Computed values

Ga diffusion along the coincident-site Rh(111)/SiO₂(0001) heterointerface (O-terminated α-quartz SiO₂), 13:4 surface unit cells, twist angle 13.9°, in-plane strain in SiO₂ of -1.5% and -1.5%
functional: PBEsol
remark: the same calculation in r2SCAN missed its lab check; an idealized interface
substitutional gallium energy relative to the most stable gallium state there: 0.15 eV
substitutional gallium–rhodium vacancy pair energy relative to the most stable gallium state there: 0.00 eV
Ga interstitial(cy) energy relative to the Ga ground-state configuration there: 0.40 eV